r2SCAN meta-GGA run on TaN (tantalum mononitride) (P-62m), cobalt interstitial migration finished: Bader charge of Co (at the transition state) = -0.19 e, magnetic moment of Co (at the transition state) = 0 μB, relaxation volume (at the transition state) = 13.2 Å³, shortest Co-N distance (at the transition state) = 1.88 Å, shortest Co-Ta distance (at the transition state) = 2.06 Å
RPBE on r2SCAN geometries run on CoSi2 (Fm-3m), Ir migration by the vacancy mechanism, starting from Ir on Si's site and a vacancy of Si, whose lowest pair has Ir moved to Co's site, rich limits set by the pure elements or spontaneous vacancies, ignoring other compounds (remark: the same calculation in r2SCAN missed its lab check; an upper bound; a lower path may be missing; diffusion in real samples may be far faster) finished: activation energy of diffusion with equilibrium vacancies (Co-rich) = 2.96 eV, activation energy of diffusion with equilibrium vacancies (Si-rich) = 3.58 eV